Simulation summary

[PBE+D3(BJ)] W3VS8 (Imm2, no. 44), uniaxial [100] strain of -0.5%: largest W–ligand distance in the first coordination shell = 2.408 Å, mean transverse strain ε_trans = 0.083 %
[PBE] TaWMo (Fmm2, no. 42), (001) biaxial strain, ε = -1.5%: largest W–ligand distance in the first coordination shell = 2.818 Å, ε⊥ (normal to the (001) plane) = 1.430 %
[PBE+D3(BJ)] ordered WS1.5Se0.5 (Cm, no. 8), external pressure of 1 GPa: largest W–ligand distance in the first coordination shell = 2.528 Å, relative volume change = -1.860 %
[PBEsol] WMoN2 (C2/m), +1.6% uniaxial strain along [010]: largest W–ligand distance in the first coordination shell = 2.181 Å, mean transverse strain ε_trans = -0.388 %